Calculated properties

| formula | case | theory | remark | thermochemical reaction threshold ΔE(0 K) [eV] |
|---|---|---|---|---|
| gas-phase ion-pair formation e⁻ + HtBu-amd → CH3C(NH)NC(CH3)3⁻ + tBu⁺ + e⁻ | parent molecule: N,N'-di-tert-butylacetamidine | ωB97M-V//ωB97X-D3(BJ) | not checked against measurements | 7.84 |
| gas-phase dissociative ionization e⁻ + PdCp(OH) → Pd(OH)⁺ + Cp + 2 e⁻ | - | B2GP-PLYP-D3(BJ)//ωB97X-D3(BJ) | not checked against measurements; a ground state's spin is unsure | 11.56 |
| the gas-phase dissociative electron attachment e⁻ + GaMe3(PH3) → GaMe2(PH3) + CH3⁻ | - | r2SCAN-D4//ωB97X-D3(BJ) | not checked against measurements | 3.04 |
| gas-phase dissociative electron attachment e⁻ + Nb(OEt)4 → Nb(OEt)3⁻ + OEt | - | PBE0-D3(BJ)//ωB97X-D3(BJ) | not checked against measurements; a structure keeps a stray imaginary mode | 3.73 |
| gas-phase ion-pair formation e⁻ + CH2(SiMe3)2 → (CH3)2SiCH2Si(CH3)3⁺ (rearranged) + CH3⁻ + e⁻ | parent molecule: bis(trimethylsilyl)methane | CCSD(T)//ωB97X-D3(BJ) | not checked against measurements | 9.66 |
| the gas-phase dissociative electron attachment e⁻ + W(iPr)F5 → WF5 + iPr⁻ | - | PBE0-D3(BJ)//ωB97X-D3(BJ) | not checked against measurements | 2.22 |
| the gas-phase dissociative ionization e⁻ + AlMe → Al + CH3⁺ + 2 e⁻ | - | PBE0-D3(BJ)//ωB97X-D3(BJ) | not checked against measurements | 12.93 |
| polar dissociation of an isolated TeOF4 molecule to TeF4⁺ and O⁻ by electron impact | - | PBE0-D3(BJ)//ωB97X-D3(BJ) | not checked against measurements | 12.34 |
| the gas-phase ion-pair formation e⁻ + Mn(EtCp)2 → Mn(EtCp)⁺ + EtCp⁻ + e⁻ | - | ωB97M-V//ωB97X-D3(BJ) | not checked against measurements; a ground state's spin is unsure | 7.89 |
| gas-phase dissociative electron attachment e⁻ + HfH(NMe2) → Hf(NMe2) + H⁻ | - | CCSD(T)//ωB97X-D3(BJ) | not checked against measurements; the spin-orbit correction may lower a closed shell slightly too much | 2.23 |
| gas-phase ion-pair formation e⁻ + InMe3(NH3) → InMe2(NH3)⁺ + CH3⁻ + e⁻ | - | CCSD(T)//ωB97X-D3(BJ) | not checked against measurements | 7.86 |
| gas-phase ion-pair formation e⁻ + OtBu → Me2CO⁺ + CH3⁻ + e⁻ | parent molecule: tert-butoxyl radical | PBE0-D3(BJ)//ωB97X-D3(BJ) | not checked against measurements | 9.68 |